Computed values

alpha-iron(II) sulfate (Cmcm, no. 63), neutral Fe-site vacancy, 36-atom supercell | DFT (PBEsol) (remark: doubtful: it relaxed to a cell whose proportions differ from the given one's by over 8%) | DOS near E_F (about ±0.4 eV) 0.365 states/eV per atom | spin polarisation in the vicinity of the Fermi level -99.94 % | net spin magnetisation per cell 22 μ_B | highest spin moment of any atom 3.707 μ_B
cubic silver(I) arsenate (P-43n, no. 218), Sc-for-As substitution, sublattice concentration 1/4 | DFT (PBEsol) | substitution energy -2.91 eV
monoclinic HfTaS2Se2 (Cm, no. 8), atomically thin sheet, N = 2 layers | r²SCAN+SOC | DOS near E_F (about ±0.2 eV) 0.378 states/eV per atom
orthorhombic YSc2PtGa3Ge2 (Amm2, no. 38), neutral H interstitial, 36-atom supercell | TM | DOS near E_F (about ±0.4 eV) 0.405 states/eV per atom
YInV2O8 (I-4m2), (100) surface, 3.5 Å film | r²SCAN+D3(BJ)-ATM | ionisation energy 7.55 eV
tetragonal Zr2TiSi2 (100) surface (P4/mbm, no. 127), d_slab = 10.2 Å | HSE06 hybrid DFT | DOS near E_F (about ±0.2 eV) 0.702 states/eV per atom
tetragonal HfZrSn (P4/nmm, no. 129) | OFR2 (remark: doubtful: it includes the strain energy of another functional's geometry) | formation energy per atom -0.44 eV per atom
rhombohedral Cr4SnSe8 (R-3m, no. 166), neutral Cr-site vacancy (site 1 of 2), 26-atom supercell | DFT-LDA | DOS near E_F (about ±0.4 eV) 0.493 states/eV per atom | spin polarisation in the vicinity of the Fermi level 48.69 % | net spin magnetisation per cell 15.57 μ_B | highest spin moment of any atom 3.036 μ_B
tetragonal In2PAs (P4/mmm, no. 123) | r2SCAN meta-GGA | volume per atom 21.9 Å3/atom
rhombohedral RbK2LaBr6 (R3, no. 146), Ba-for-La substitution, sublattice concentration 1/4 | rev-vdW-DF2 | net spin magnetisation per cell 1.004 μ_B | highest spin moment of any atom 0.152 μ_B
tetragonal HgP2 (001) surface (P43212, no. 96), d_slab = 9.8 Å | HSEsol | calculated bandgap 1.85 eV
tetragonal Ba4MgIn (110) surface (P4/mmm, no. 123), d_slab = 12.0 Å | DFT (PBEsol) | surface formation energy 0.43 J/m²
monoclinic Au3Ag4In2 (100) surface (C2/m, no. 12), d_slab = 8.8 Å | DFT (PBEsol) | surface formation energy 1.04 J/m²
orthorhombic CdHg3As8 (C222, no. 21) | HSE06 hybrid DFT (remark: doubtful: it includes the strain energy of another functional's geometry) | mixing energy relative to CdAs2 and HgAs2 in the I4122 structure 2.679 meV/atom
orthorhombic Zn8S5Se3 (Pmm2, no. 25), neutral Se on the S site (site 3 of 3), 32-atom supercell | HSE06 hybrid DFT | average outward breathing displacement of the defect's nearest neighbours 0.083 Å | max. displacement of host atoms 0.090 Å
Mn3Fe, (0001) slab, ~12 Å thick ({0001} of the parent hexagonal lattice), outermost Fe replaced by Sn | HSE06 hybrid DFT | calculated bandgap 0.00 eV